CrAu4Ag in Cmc21 | PBE | a: 5.600 Å | b: 9.407 Å | lattice parameter c: 8.142 Å